Si(100)-(2×1), with one H on each dimer atom, surface Si atom (bonded to H and Si, and to 2 C of the adsorbate; 2.4 Å above the adsorbate-free surface's top heavy atom) beside reacted InMe3 (split into CH3In (on Si) and 2 × CH3 (on Si)), coverage 0.85 per nm² | PBEsol ΔSCF on r2SCAN+rVV10 geometries (remark: its lab check passed, but had no case like this; other products may be lower) | silicon 2p3/2 ionisation energy referred to the adsorbate-free surface's vacuum level after calibration against a single measured line 104.83 eV | Si 2p3/2 binding energy shift relative to the substrate peak 0.84 eV